Calculated properties

When BeZn2SSe2 (space group P3m1) is calculated with PBEsol, the directional harmonic mean hole mass ⟨1/m$_h$*⟩⁻¹ is 0.312 m₀, the shear modulus (VRH average) is 33.71 GPa, the Young's modulus (Voigt–Reuss–Hill average) is 87.51 GPa, the elastic tensor component C$_{11}$ is 117.4 GPa and the elastic tensor component C$_{12}$ is 48.63 GPa. We ran LDA on cubic BaCl2 (space group Fm-3m) (+1.5% uniaxial strain along [001], other dimensions held) and found that its directional harmonic mean hole mass ⟨1/m$_h$*⟩⁻¹ is 1.051 m₀, its E$_{strain}$ is 1.104 meV/atom and its σ (uniaxial, tension positive) is 0.893 GPa. When SrPbTi2O6 (space group Imm2) (+1.5% uniaxial strain along [001]) is calculated with PBE (remark: doubtful), the directional harmonic mean hole mass ⟨1/m$_h$*⟩⁻¹ is 1.222 m₀. When LiAgIn2S4 (space group I-4) is calculated with WC, the directional harmonic mean hole mass ⟨1/m$_h$*⟩⁻¹ is 0.459 m₀. We ran r²SCAN on Rb$_6$SbPTe$_8$ (space group Amm2) and found that its directional harmonic mean hole mass ⟨1/m$_h$*⟩⁻¹ is 1.465 m₀. We ran vdW-DF on CdMg$_3$F$_8$ (space group Cmmm) (+1.5% [100] uniaxial strain) (remark: doubtful) and found that its directional harmonic mean hole mass ⟨1/m$_h$*⟩⁻¹ is 1.671 m₀. When SnSiO$_4$ (space group C2/m) ((100) plane strained biaxially by -1%) is calculated with PBEsol (remark: doubtful), the directional harmonic mean hole mass ⟨1/m$_h$*⟩⁻¹ is 3.355 m₀. We ran PBEsol on Ti$_3$SrBa$_2$O$_9$ (space group P$\bar{3}$m1) and found that its directional harmonic mean hole mass ⟨1/m$_h$*⟩⁻¹ is 1.071 m₀.